With r2SCAN meta-GGA, we obtain for Y2TaRu3 (Cmmm, No. 65) a 4d-projected electron count per Y site in the occupied bands of 2.1, a mean energy of the filled yttrium 4d states measured from the Fermi level of -2.22 eV, a 5d-projected electron count per Ta site in the occupied bands of 3.6, a mean energy of the filled tantalum 5d states measured from the Fermi level of -2.90 eV, a 4d-projected electron count per Ru site in the occupied bands of 7.4 and a mean energy of the filled ruthenium 4d states measured from the Fermi level of -2.16 eV.
Calculations on Ti2Ag3 (P4/nmm, No. 129) with r2SCAN meta-GGA yield a calculated bandgap of 0.00 eV.
With r2SCAN shifted to the HSE06 gap, we obtain for Cu(O2)(SeO3) (P212121) a n∞ of 2.10, an optical dielectric constant of 4.43, an index of refraction at 589 nm of 2.48, a long-wavelength birefringence of 0.455, a birefringence (λ = 589 nm) of 0.847 and a photon energy hν at the 1 per micron onset of direct absorption of 2.41 eV.
Calculations on Zr4C2BiP (P-6m2, No. 187) with r2SCAN meta-GGA yield a mean energy of the filled bismuth 6p states measured from the Fermi level of -3.55 eV, a 3p-projected electron count per P site in the occupied bands of 3.8 and a mean energy of the filled phosphorus 3p states measured from the Fermi level of -2.93 eV.
With r2SCAN meta-GGA, we obtain for TaMn2Al5 (I4/mmm) a reflectivity (450 nm) of 51 %, a reflectivity (550 nm) of 53 %, a reflectivity (633 nm) of 55 % and a reflectivity (650 nm) of 55 %.
Calculations on Na4PbGe2S6 (C2, No. 5) with r2SCAN meta-GGA yield a hole effective mass at 11 degrees from the direction perpendicular to the ab plane of 0.55 m0, a hole effective mass along [010] of 2.4 m0 and a hole mass 11° off the a-axis of 2.6 m0.
With r2SCAN meta-GGA, we obtain for CePdSn (P-62m, No. 189) a ρλ figure of merit along the worst transport axis of 71.3 ×10⁻¹⁶ Ω m².
With r2SCAN+U, we obtain for CsFeScF6 (C2, No. 5) a 5p-projected electron count per Cs site in the occupied bands of 6.0, a Cs 5p-band center vs. VBM (occupied states) of -7.52 eV, a 3d-projected electron count per Fe site in the occupied bands of 6.1, a Fe 3d-band center vs. VBM (occupied states) of -3.34 eV, a 3d-projected electron count per Sc site in the occupied bands of 1.0 and a Sc 3d-band center vs. VBM (occupied states) of -5.63 eV.